{"formula": "amorphous indium gallium zinc oxide with an atomic ratio of In:Ga:Zn = 1:3:6", "case": "O atom (bonded to 1 Ga and 2 Zn; 3.81 Å from the defect) at an O vacancy holding one H (charge +1; as H on metal; the missing O was bonded to 1 In, 1 Ga and 2 Zn; nearest metals Ga at 1.9 Å, Zn at 2.0 Å, Zn at 2.4 Å, In at 2.8 Å and Zn at 3.6 Å)", "xc": "LAK on r2SCAN geometries", "remark": "such values missed their lab check; a learned potential made the glass", "quadrupole coupling C_Q of ¹⁷O [MHz]": 5.12}
{"formula": "amorphous InGaZnO4 of low density (5.24 g/cm³)", "case": "O atom (bonded to 1 In, 1 Ga and 1 Zn; 1.90 Å from the defect) at interstitial H (charge -1; as a hydroxyl; nearest metals Zn at 2.4 Å, Zn at 2.5 Å, Zn at 2.6 Å, In at 3.1 Å and Ga at 3.3 Å)", "xc": "HSE06 on r2SCAN geometries", "remark": "such values missed their lab check; a learned potential made the glass; metals trap two of the electrons, and in HSE06 such forms are almost never as stable as charge +1; includes a lasting rearrangement of the glass", "quadrupole coupling C_Q of ¹⁷O [MHz]": -3.71}
{"formula": "amorphous In-Ga-Zn oxide (In:Ga:Zn = 2:1:2)", "case": "O atom (bonded to 2 In and 2 Zn; 3.31 Å from the defect) at an O vacancy (charge +2; the missing O was bonded to 2 In and 2 Zn; nearest metals Zn at 1.8 Å, In at 2.3 Å, Zn at 2.9 Å, In at 2.9 Å and Zn at 3.2 Å)", "xc": "HSE06 on r2SCAN geometries", "remark": "such values missed their lab check; a learned potential made the glass", "quadrupole coupling C_Q of ¹⁷O [MHz]": -1.35}
{"formula": "amorphous indium gallium zinc oxide with an atomic ratio of In:Ga:Zn = 3:1:1", "case": "O atom (bonded to 1 Ga and 2 Zn; 3.08 Å from the defect) at an O vacancy holding one H (charge +1; as H on metal; the missing O was bonded to 2 In and 1 Zn; nearest metals In at 1.9 Å, In at 2.2 Å, Zn at 3.0 Å, Ga at 3.2 Å and In at 3.7 Å)", "xc": "HSE06 on r2SCAN geometries", "remark": "such values missed their lab check; a learned potential made the glass; includes a lasting rearrangement of the glass; the sign means little, as η is near 1", "quadrupole coupling C_Q of ¹⁷O [MHz]": -4.29}
{"formula": "amorphous InGaO_x (In/Ga = 1/1)", "case": "O atom (bonded to 3 In and 1 Ga at 1.95 to 2.39 Å), pristine, quenched model 2", "xc": "HSE06 on r2SCAN geometries", "remark": "such values missed their lab check; a learned potential made the glass", "quadrupole coupling C_Q of ¹⁷O [MHz]": 3.14}
{"formula": "amorphous In-Ga oxide (In:Ga = 1:5)", "case": "O atom (bonded to 1 In and 2 Ga; 2.78 Å from the defect) at interstitial H (charge +1; as a hydroxyl; nearest metals In at 2.4 Å, Ga at 2.5 Å, In at 2.6 Å, Ga at 3.0 Å and Ga at 3.4 Å)", "xc": "HSE06 on r2SCAN geometries", "remark": "such values missed their lab check; a learned potential made the glass", "quadrupole coupling C_Q of ¹⁷O [MHz]": 4.82}
{"formula": "amorphous indium gallium zinc oxide with an atomic ratio of In:Ga:Zn = 4:2:3", "case": "O atom (bonded to 2 In, 1 Ga and 1 Zn; 3.61 Å from the defect) at an O vacancy (charge +2; the missing O was bonded to 1 In, 1 Ga and 2 Zn; nearest metals Zn at 2.3 Å, Zn at 2.3 Å, Ga at 2.9 Å, Ga at 3.2 Å and In at 3.7 Å)", "xc": "LAK on r2SCAN geometries", "remark": "such values missed their lab check; a learned potential made the glass; includes a lasting rearrangement of the glass", "quadrupole coupling C_Q of ¹⁷O [MHz]": 3.03}
{"formula": "amorphous Ga-Zn oxide (Ga:Zn = 2:1)", "case": "O atom (bonded to 3 Ga; 3.96 Å from the defect) at an O vacancy holding one H (charge -1; as H on metal; the missing O was bonded to 3 Ga; nearest metals Ga at 1.9 Å, Ga at 1.9 Å, Ga at 2.3 Å, Zn at 3.2 Å and Ga at 3.3 Å)", "xc": "DFT (r2SCAN)", "remark": "such values missed their lab check; a learned potential made the glass; metals trap two of the electrons, and in HSE06 such forms are almost never as stable as charge +1", "quadrupole coupling C_Q of ¹⁷O [MHz]": 5.85, "field-gradient asymmetry η": 0.28}
{"formula": "amorphous GaZnO_x (Ga/Zn = 1/1)", "case": "O atom (bonded to 1 Ga and 2 Zn; 3.48 Å from the defect) at an O vacancy holding one H (charge -1; as H on metal; the missing O was bonded to 2 Ga and 2 Zn; nearest metals Ga at 1.3 Å, Zn at 1.8 Å, Zn at 2.1 Å, Zn at 3.2 Å and Zn at 3.4 Å)", "xc": "HSE06 on r2SCAN geometries", "remark": "such values missed their lab check; a learned potential made the glass; metals trap two of the electrons, and in HSE06 such forms are almost never as stable as charge +1", "quadrupole coupling C_Q of ¹⁷O [MHz]": 4.43}
{"formula": "amorphous indium gallium zinc oxide with an atomic ratio of In:Ga:Zn = 1:3:2", "case": "O atom (bonded to 2 Ga and 1 Zn at 1.79 to 2.08 Å), pristine, quenched model 1", "xc": "LAK on r2SCAN geometries", "remark": "such values missed their lab check; a learned potential made the glass", "quadrupole coupling C_Q of ¹⁷O [MHz]": 4.41}
{"formula": "amorphous indium gallium zinc oxide with an atomic ratio of In:Ga:Zn = 2:1:1", "case": "O atom (bonded to 1 In, 1 Ga and 1 Zn; 2.85 Å from the defect) at an O vacancy (charge 0; the missing O was bonded to 1 In and 2 Ga; nearest metals In at 1.5 Å, Ga at 1.7 Å, Ga at 2.8 Å, Zn at 3.2 Å and Zn at 3.3 Å)", "xc": "HSE06 on r2SCAN geometries", "remark": "such values missed their lab check; a learned potential made the glass", "quadrupole coupling C_Q of ¹⁷O [MHz]": 5.39}
{"formula": "amorphous indium gallium zinc oxide with an atomic ratio of In:Ga:Zn = 2:2:1", "case": "O atom (bonded to 1 In and 2 Ga at 1.85 to 2.11 Å) (the lower in coupling of 2 such), pristine, quenched model 5", "xc": "HSE06 on r2SCAN geometries", "remark": "such values missed their lab check; a learned potential made the glass", "quadrupole coupling C_Q of ¹⁷O [MHz]": 4.62}